First-principles data

AlIn3AsSb3 (R3m) by HSE03 (remark: doubtful: it includes the strain energy of another functional's geometry) => formation energy referenced to the P-43m phases of In4AsSb3 and Al4AsSb3 4.842 meV per atom